formula  space group  case  functional  remark  result
alpha-GeTe  -  point defect Zn$_{Ge}$, 1/16 substitution  hybrid DFT (HSE06)  doubtful: it includes the strain energy of another functional's geometry  substitution energy -0.49 eV
lanthanum gold aluminum germanide (La$_{2}$Au$_{3}$Al$_{4}$Ge)  P$\bar{4}$m2, No. 115  point defect V$_{Al}^{0}$ (site 2 of 3), supercell of 30 atoms  DFT (r2SCAN)  -  density of states within about 0.4 eV of the Fermi level 0.440 states/eV per atom
silver indium selenide (AgInSe$_{2}$)  R$\bar{3}$m, No. 166  point defect Sc$_{Ag}$, 1/7 substitution  DFT-PBEsol  -  density of states within about 0.4 eV of the Fermi level 0.170 states/eV per atom
fcc Ni  -  point defect Nb$_{Ni}$, 1/27 substitution  hybrid DFT (HSE06)  doubtful: the cells may be in different spin or electronic states, so their differences needn't come from the stated change  density of states within about 0.4 eV of the Fermi level 0.338 states/eV per atom; spin polarisation near the Fermi level -24.77 %; net spin moment of the cell 19.72 μB; largest spin moment on one atom 1.000 μB